Calculated properties

| crystal | symmetry | case | method | remark | result |
|---|---|---|---|---|---|
| K4HClBr2 | P2/m | +0.75% biaxial strain in the (001) plane | HSE06 | - | calculated E$_{g}$^dir 5.003 eV |
| trigonal Cu2 Ge1 La6 Se14 Si1 | P3 | - | HSE06 | - | ρ 5.842 g/cm3; nearest-neighbor distance averaged over all atoms 2.508 Å; lattice parameter along the a axis 10.77 Å; c lattice constant 6.132 Å; mean interatomic distance between silicon and its 4 nearest neighbouring atoms 2.275 Å; mean interatomic distance between germanium and its 4 nearest neighbouring atoms 2.356 Å |
| orthorhombic ordered GaP$_{0.8}$Sb$_{0.2}$ | Imm2 | (100) biaxial strain, ε = +1% | PBEsol | - | lowest optical phonon frequency at Γ (imaginary shown as negative) 55.23 cm-1 |
| KNa2Bi | Fm-3m | on the lattice of KNa2Sb | PBEsol | - | nearest-neighbor distance averaged over all atoms 3.328 Å; ⟨d$_{NN}$⟩ (Bi site, 8-fold coordination) 3.328 Å |
| cubic Cr7 Ge1 | Pm$\bar{3}$ | (001) biaxial strain, ε = -0.5% | PBEsol | - | volume 11.4 Å^3/atom |
| monoclinic Al1 Cs2 Sc1 Te4 | C2 | (001) biaxial strain, ε = +3% | HSE06 | - | calculated E$_{g}$^dir 2.936 eV |
| YTlSe2 | P63/mmc | +2% biaxial strain in the (0001) plane, other dimensions held | r2SCAN | - | lowest optical phonon frequency at Γ (imaginary shown as negative) 30.37 cm-1; ⟨ε$_{∞}$⟩ 6.981; isotropically averaged refractive index n(λ → ∞) 2.642; refractive index difference n$_{e}$ − n$_{o}$ 0.113 |
| orthorhombic Al1 Cu1 Mg6 | Amm2 | - | r2SCAN+rVV10 | doubtful | DOS within ~0.2 eV of E$_{F}$ 0.280 states/eV per atom |
| LiAlS2 | P-4m2 | - | PBEsol+D3(BJ) | doubtful | harmonic average of the effective mass of holes over crystal directions 1.126 mₑ |
| tetragonal Ca1 Hf1 Sb1 | P4/nmm | - | HSE06 | - | lowest optical phonon frequency at Γ (imaginary shown as negative) 92.59 cm-1 |
| trigonal S2 Te2 W1 Zr1 | P3m1 | at 2 GPa | r2SCAN | - | DOS within ~0.2 eV of E$_{F}$ 0.329 states/eV per atom |
| orthorhombic Al1 Ca1 Si1 Zn2 | Imm2 | - | r2SCAN | - | resistivity ρ at 300 K 12.1 micro-ohm cm |